r2SCAN meta-GGA predicts that RhW₄ (space group I4/mmm) has a computed band-gap energy of 0.00 eV. r2SCAN meta-GGA gives LuBaO₆I (space group P312) (+1% biaxial strain in the (0001) plane) a computed band-gap energy of 2.81 eV. evGW0@r2SCAN predicts that Ga₂CuAgSe₄ (space group I4̄2m) (on the lattice of AgCuAl2Se4) has a computed band-gap energy of 0.63 eV. DFT (PBEsol) predicts that AgCr2BiBr8 (space group I422) (remark: not the ground state) has a computed band-gap energy of 0.66 eV. HSE06 hybrid DFT gives K₂HSeI (space group P2₁/m) a computed band-gap energy of 4.13 eV. HSE06 hybrid DFT gives Ga₃ZnPt₄Ge₄ (space group P4̄3m) a computed band-gap energy of 0.00 eV. vdW-DF3-opt2 predicts that BiScS (space group P4/nmm) has a computed band-gap energy of 0.00 eV. vdW-DF-C09 predicts that AgPt₅ (space group P4/mmm) has a computed band-gap energy of 0.00 eV. HISS predicts that WTiTa (space group Imma) has a computed band-gap energy of 0.00 eV. HSE06 hybrid DFT gives CuY₂O₂ (space group I4/mmm) (on the lattice of Y2AuO2) a computed band-gap energy of 0.00 eV. HSE06 hybrid DFT predicts that SbNbO₄ (space group Cmc2₁) (+0.8% biaxial strain in the (001) plane) has a computed band-gap energy of 3.32 eV. In the lab, unstrained SbNbO4 (Pna21) shows a band gap of 3.12 eV (powder). HSE12s gives Eu3Bi2 (space group P-3m1) (remark: doubtful) a computed band-gap energy of 0.35 eV.